DFT results

Within r2SCAN meta-GGA, tetragonal ordered Mg₀.₈Zn₀.₂Se (I4/m) is found to have a calculated minimum vertical band gap of 1.858 eV. cubic NaNi₂ (Fd3̄m) was studied in PET-OMat-S (machine-learned potential), where its K0 equals 84 GPa. Within DFT (PBE), tetragonal Ge₂HfSnO₆ (P4/mmm) is found to have a ΔEf of -1.61 eV per atom. Within r2SCAN meta-GGA, tetragonal ordered BaHf₀.₅Zr₀.₅O₃ (P4/mmm) is found to have a calculated minimum vertical band gap of 3.882 eV. Within PET-OMAD-S (machine-learned potential), trigonal Al₂NP (P3m1) (under biaxial strain of +2% in the (112̄0) plane, other dimensions fixed) is found to have a lowest zone-center optical phonon frequency (negative if imaginary) of 151.8 1/cm. In2GaAlO6 (P-6m2) was studied in DFT (PBEsol), where its G_VRH equals 83.28 GPa, its VRH Young's modulus equals 218.2 GPa, its elastic stiffness coefficient c11 equals 289.3 GPa, its elastic stiffness coefficient c12 equals 152.5 GPa and its elastic stiffness coefficient c13 equals 136.0 GPa. cubic Li₂AgSb (Fm3̄m) was studied in PET-MAD-S 1.6 (machine-learned potential), where its elastic stiffness coefficient c11 equals 38.51 GPa, its elastic stiffness coefficient c12 equals 39.69 GPa and its elastic stiffness coefficient c44 equals 41.60 GPa. triclinic ZrPtS₄ (P1̄) was studied in PBE+D3(BJ), where its mean atomic volume equals 20.4 Å³/atom.